According to r²SCAN+rVV10, the (110) surface of Ti2CrRh (space group P4/mmm) (6.4 Å film) has a surface energy of 2.41 J/m^2.
At the MS2 level, the (100) face of K2NaNbSe4 (space group #121) (12.0 Å film) (remark: doubtful: it includes the strain energy of another functional's geometry) shows a surface energy of 0.20 J/m^2.
At the DFT-PBEsol level, the (10-10) face of La2Fe3 (space group #164) (10.5 Å film) shows a surface energy of 1.50 J/m^2.
At the DFT-PBEsol level, the (11-20) face of CsTlO2 (space group #166) (5.3 Å film) shows a surface energy of 0.33 J/m^2.
According to DFT-PBEsol, the (110) face of SrPtO3 (space group #63) (6.1 Å film) has a surface energy of 1.34 J/m^2.
At the HSE12 level, the (10-11) face of In3Se2 (space group #166) (10.5 Å film) (remark: doubtful: it includes the strain energy of another functional's geometry) shows a surface energy of 0.41 J/m^2.
According to r²SCAN+D3(BJ)-ATM, the (010) face of Y2Zr2O7 (space group #12) (4.7 Å film) has a surface energy of 1.46 J/m^2.
According to PET-OMat-S (machine-learned potential), the (11-20) surface of 1T-PdSe2 (space group P-3m1) (7.5 Å film) has a surface energy of 0.65 J/m^2.
According to hybrid DFT (HSE06), the (110) face of TiTa2C2 (space group #15) (17.7 Å film) (remark: doubtful: it includes the strain energy of another functional's geometry) has a surface energy of 3.57 J/m^2.
At the PET-OMAD-S (machine-learned potential) level, the (110) surface of TiTaWAl (space group P4mm) (6.9 Å film) shows a surface energy of 2.47 J/m^2.
According to optB88-vdW, the (100) face of Ag2GeS2Te (space group #44) (8.3 Å film) (remark: doubtful: it includes the strain energy of another functional's geometry) has a surface energy of 0.39 J/m^2.
According to DFT-PBEsol, the (10-10) surface of CaCdPb (space group P-62m) (6.7 Å film) has a surface energy of 0.87 J/m^2.
At the hybrid DFT (HSE06) level, the (001) face of HfCoAs (space group #62) (10.7 Å film) (remark: doubtful: it includes the strain energy of another functional's geometry) shows a surface energy of 2.54 J/m^2.
According to DFT-PBEsol, the (110) surface of Ni5As (space group C2/m) (4.1 Å film) has a surface energy of 1.83 J/m^2.
At the DFT-PBEsol level, the (100) surface of BaMgCu (space group P4/nmm) (10.8 Å film) shows a surface energy of 0.67 J/m^2.
At the r²SCAN+rVV10 level, the (100) face of Rb2AgVSe4 (space group #70) (5.9 Å film) (remark: doubtful: it includes the strain energy of another functional's geometry) shows a surface energy of 0.75 J/m^2.
According to DFT-PBEsol, the (001) face of Ti2Nb2C3 (space group #12) (5.3 Å film) has a surface energy of 2.74 J/m^2.
According to DFT-PBEsol, the (001) surface of In2Te (space group C2/m) (6.2 Å film) has a surface energy of 0.18 J/m^2.
According to DFT (r2SCAN), the (010) face of RhPtGe2 (space group #31) (16.6 Å film) has a surface energy of 2.03 J/m^2.
According to DFT (r2SCAN), the (010) face of Cr2Ag2SbS6 (space group #12) (16.1 Å film) has a surface energy of 0.55 J/m^2.
According to r²SCAN+rVV10, the (101) face of Rb2NiBr4Cl2 (space group #139) (11.6 Å film) has a surface energy of 0.19 J/m^2.
At the vdW-DF3-opt1 level, the (10-10) surface of Ta2Mo (space group P-3m1) (11.9 Å film) (remark: doubtful: it includes the strain energy of another functional's geometry) shows a surface energy of 3.06 J/m^2.
According to mBEEF, the (110) face of NiAu4 (space group #87) (8.9 Å film) (remark: doubtful: it includes the strain energy of another functional's geometry) has a surface energy of 1.06 J/m^2.
At the DFT (r2SCAN) level, the (100) face of CaTl2I4 (space group #12) (6.5 Å film) (remark: doubtful: it includes the strain energy of another functional's geometry) shows a surface energy of 0.08 J/m^2.